Ga₃PtNb₂ (P6₃/mmc, #194), neutral vacancy on the Pt sublattice, 36-atom cell, from the pure elements by AM05 (remark: doubtful: it includes the strain energy of another functional's geometry) → formation enthalpy 2.3 eV
Nb6Mo5Pt (C2/m), neutral Mo-on-Nb antisite (next to 6 Mo, 6 Nb and 2 Pt), 24-atom cell, from the pure elements by PET-OMAD-S (machine-learned potential) → formation enthalpy 0.4 eV
Ni5GaSe2, neutral Se-on-Ga antisite in a sheet, 32-atom cell, from the pure elements by HSE06 (remark: doubtful: it includes the strain energy of another functional's geometry) → formation enthalpy 2.0 eV
Sr2MgIr4Ge3 (P-4m2), neutral C interstitial, 30-atom cell, from the pure elements by r²SCAN → formation enthalpy 1.6 eV
CaCs₂Se₂ (C2/c, #15), neutral vacancy on the Cs sublattice, 30-atom cell, from the pure elements by HSE06 (remark: doubtful: it includes the strain energy of another functional's geometry) → formation enthalpy 3.3 eV
Al₅Mn (P2₁/m, #11), neutral vacancy on the Al sublattice (site 4 of 4), 36-atom cell, Al-rich by LDA (remark: doubtful: it includes the strain energy of another functional's geometry) → formation enthalpy 2.3 eV
Ga₈Te₃SeS₄ (P1, #1), neutral Se-on-Te antisite defect (site 1 of 3), 32-atom cell, from the pure elements by r²SCAN+D4 → formation enthalpy -0.6 eV
Mo₅VTi₂N₄ (Pmm2, #25), neutral Ti-on-Mo antisite defect (site 1 of 5), 24-atom cell, from the pure elements by r²SCAN → formation enthalpy -1.7 eV
ordered GaAs₀.₁₂₅Sb₀.₈₇₅ (Amm2, #38), neutral interstitial Ga, 32-atom cell, from the pure elements by r²SCAN+rVV10 (remark: doubtful) → formation enthalpy 2.1 eV
CuMgSb (Cmc2₁, #36), neutral Mg-on-Cu antisite defect, 24-atom cell, from the pure elements by PBEsol → formation enthalpy 0.6 eV
Sc₃Si₂ (P4/mbm, #127), neutral vacancy on the Sc sublattice (4-fold site), 30-atom cell, Sc-rich by r²SCAN → formation enthalpy 2.5 eV
Al₄ScY₅ (P4/mmm, #123), neutral Y-on-Al antisite defect (site 2 of 2), 40-atom cell, from the pure elements by HSE06 (remark: doubtful: it includes the strain energy of another functional's geometry) → formation enthalpy 1.5 eV
In₈AuPd₆ (R3̄, #148), neutral Au-on-Pd antisite defect, 30-atom cell, from the pure elements by HSE06 (remark: doubtful: it includes the strain energy of another functional's geometry) → formation enthalpy 0.8 eV
WSi₄C₅ (R3m, #160), neutral vacancy on the Si sublattice (site 2 of 4), 40-atom cell, from the pure elements by PBEsol → formation enthalpy 6.8 eV
Ta3Cu (Pm-3n), neutral Cu vacancy, 32-atom cell, Ta-rich by PBEsol → formation enthalpy 3.5 eV
IrPt3Ge4 (Pm), neutral Pt vacancy (site 2 of 3), 32-atom cell, from the pure elements by HSE06 (remark: doubtful: it includes the strain energy of another functional's geometry) → formation enthalpy 1.9 eV